First-principles data

Compound; Space group; Functional; Remark; ΔHf [eV atom⁻¹]
RuIr3Si2; #26; r2SCAN; -; -0.50
Ti2Sn3SSe9; #8; SG4; doubtful: it includes the strain energy of another functional's geometry; -0.60
V3AsN; Cmcm; HSE06; doubtful: it includes the strain energy of another functional's geometry; -0.86
K3MoO3F3; #146; HSE06; -; -2.51
Ba2Pt5Au5; #47; r2SCAN+SOC; -; -0.55
Pb3ZrTi2O9; #6; r2SCAN; -; -2.63
SrNiSi3; I4mm; r2SCAN; -; -0.45
LaTi2Ga4; #139; PET-OMAD-S (machine-learned potential); -; -0.50
PuTa2Rh9; #164; MS-PBEl; doubtful: it includes the strain energy of another functional's geometry; -0.58
Ni5Cu; #123; HSE06; doubtful: it includes the strain energy of another functional's geometry; 0.02
Mg3YSc3; #176; OFR2; doubtful: it includes the strain energy of another functional's geometry; 0.01
IrCo2Ni2Al5; #99; HSE06; doubtful: it includes the strain energy of another functional's geometry; -0.75
RuAl2; #70; WC; doubtful: it includes the strain energy of another functional's geometry; -0.68
WMo4S4Se6; #8; r2SCAN; doubtful: it includes the strain energy of another functional's geometry; -0.82
BaRhPdBi2; P21/m; PBEsol; -; -0.56
Ag3AuAl4S2Te6; #1; r2SCAN; doubtful: it includes the strain energy of another functional's geometry; -0.50